First-principles data

aqueous conversion of [Y(C3H2O4)(H2O)5]⁺ (capped trigonal prismatic, singlet, ligand bound by 2 carboxyl O) to [Y(C3H2O4)(H2O)7]⁺ (square antiprismatic, singlet, ligand bound by 1 carboxyl O), balanced by liquid water; ligand, in any protonation state: malonate / PBE0-D3(BJ)/SMD//B3LYP-D4 with no outer waters (remark: not checked against measurements) / standard Gibbs free energy change at 25 °C: 18.3 kJ mol⁻¹
aqueous conversion of [FeF4(H2O)2]⁻ (octahedral, sextet) to [FeF4(H2O)]⁻ (trigonal bipyramidal, sextet), balanced with H2O(l) / PBE0-D3(BJ)/SMD//B3LYP-D4 with no outer waters (remark: not checked against measurements) / standard Gibbs free energy change at 25 °C: -4.5 kJ mol⁻¹
aqueous conversion of [Mg(H2O)6]²⁺ (octahedral, singlet) to [Mg(H2O)5]²⁺ (trigonal bipyramidal, singlet), balanced with H2O(l) / r2SCAN-D4/SMD//B3LYP-D4 with no outer waters (remark: not checked against measurements) / standard Gibbs free energy change at 25 °C: 20.1 kJ mol⁻¹
the aqueous conversion of [Fe(C3H4N2)(OH)(H2O)4]⁺ (octahedral, quintet, ligand bound by 1 ring N, protonated at ring N) to [Fe(C3H4N2)(OH)(H2O)2]⁺ (tetrahedral, quintet, ligand bound by 1 ring N, protonated at ring N), balanced by liquid water; ligand, in any protonation state: pyrazole / PBE0-D3(BJ)/SMD//B3LYP-D4 with no outer waters (remark: not checked against measurements) / standard Gibbs free energy change at 25 °C: 7.9 kJ mol⁻¹
aqueous conversion of [VF4(H2O)2]⁻ (octahedral, triplet) to [VF4(H2O)]⁻ (trigonal bipyramidal, triplet), balanced with H2O(l) / LC-ωPBE-D3(BJ)/SMD//B3LYP-D4 with no outer waters (remark: not checked against measurements) / standard Gibbs free energy change at 25 °C: 4.6 kJ mol⁻¹
aqueous conversion of [NbO(C2H4NO2)(OH)2(H2O)] (distorted octahedral, singlet, ligand bound by 1 amine N and 1 carboxyl O) to [NbO(C2H4NO2)(OH)2] (square pyramidal, singlet, ligand bound by 1 amine N and 1 carboxyl O), balanced by liquid water; ligand, in any protonation state: glycinate / ωB97M-V/SMD//B3LYP-D4 with no outer waters (remark: not checked against measurements) / standard Gibbs free energy change at 25 °C: 12.2 kJ mol⁻¹
the aqueous conversion of [Co(C2H8N2)(OH)(H2O)2]⁺ (trigonal bipyramidal, quartet, ligand bound by 2 amine N) to [Co(C2H8N2)(OH)(H2O)]⁺ (tetrahedral, quartet, ligand bound by 2 amine N), balanced by liquid water; ligand, in any protonation state: ethylenediamine / LC-ωPBE-D3(BJ)/SMD//B3LYP-D4 with no outer waters (remark: not checked against measurements) / standard Gibbs free energy change at 25 °C: -3.7 kJ mol⁻¹
aqueous conversion of [Cu(NCS)(H2O)5]⁺ (octahedral, doublet, ligand bound by 1 N) to [Cu(NCS)(H2O)4]⁺ (square pyramidal, doublet, ligand bound by 1 N), balanced by liquid water; ligand, in any protonation state: thiocyanate / r2SCAN-D4/SMD//B3LYP-D4 with no outer waters (remark: not checked against measurements) / standard Gibbs free energy change at 25 °C: 3.7 kJ mol⁻¹